DFT results

* CrIr$_2$Rh$_3$ in #11: r²SCAN states at Fermi level with spin-orbit coupling 0.95 per eV per atom, cohesive energy with spin-orbit coupling 5.45 eV/atom